Hg2Nb2O7 [Fd-3m, No. 227] was studied in r2SCAN+rVV10, where its mass density equals 8.14 g/cc, its energy above the convex hull of competing phases equals -18 meV atom⁻¹ and its E_coh equals 5.23 eV/atom.

Within optB86b-vdW, MgTlAs [P21/m, No. 11] (no spin) is found to have a mass density of 6.66 g/cc.

LaZnGa [P63/mmc, No. 194] was studied in r2SCAN+rVV10, where its mass density equals 6.56 g/cc, its energy above the convex hull of competing phases equals 25 meV atom⁻¹, its E_coh equals 3.58 eV/atom and its N(EF) equals 0.39 per eV per atom.

BaSr3Hf4O12 [Pm, No. 6] was studied in HSE06, where its mass density equals 7.80 g/cc and its energy above the convex hull of competing phases equals 9 meV atom⁻¹.

Within r2SCAN+rVV10, ZrMo2O8 [P-31c] is found to have a mass density of 4.05 g/cc, an energy above the convex hull of competing phases of 29 meV atom⁻¹ and an E_coh of 6.24 eV/atom. In experiments on ZrMo2O8 (phase not stated), the density is 3.9 g/cm³.

Fe3Ni6Ga [P21/m, No. 11] was studied in r2SCAN, where its mass density equals 8.74 g/cc, its energy above the convex hull of competing phases equals 27 meV atom⁻¹, its E_coh equals 4.63 eV/atom and its N(EF) equals 0.59 per eV per atom.

Within r2SCAN, Y3ScO6 [Ia-3, No. 206] is found to have a mass density of 4.79 g/cc, an energy above the convex hull of competing phases of 29 meV atom⁻¹ and an E_coh of 7.19 eV/atom.

Within r2SCANh, BiSn7O16 [Immm, No. 71] is found to have a mass density of 7.27 g/cc and an energy above the convex hull of competing phases of 46 meV atom⁻¹.